Calculated properties

diffusion of the B interstitial or interstitialcy along the Σ19 (331)[1-10] symmetric tilt grain boundary in diamond-cubic Si, q = 0 e by DD-PBE0 (remark: not checked against measurements; its electronic state is unsure; a filled level lies in the conduction band, so the defect's own charge may not be the cell's) => excess migration barrier over bulk for the easiest direction 0.69 eV, migration barrier in the easiest direction minus the bulk's, plus the segregation energy -0.24 eV